DD-PBE0 on HSE06 geometries gives a complex of a Zr-on-Al substitution and a vacant N site (Zr_Al–Vac_N) in 2H-AlN (charge +1, spin 1/2, about Cs symmetry, nucleus: N with 4 Al at 1.90 to 1.96 Å and 1 Zr at 2.79 Å, 2.79 Å from the atom with the most spin) an isotropic part of the nitrogen-14 hyperfine tensor of 17.0 MHz, a nitrogen-14 anisotropic hyperfine parameter (A∥ − a)/2 of 2.23 MHz, a ¹⁴N quadrupole coupling constant e²qQ/h of 0.68 MHz and a Voronoi spin population of the atom of 0.051 electrons.